| Crystal | Symmetry | System | Functional | Electron affinity [eV] |
|---|---|---|---|---|
| C2CuF6O6S2 | P-1 | sheet, 2-layer stack | rVV10 | 6.54 |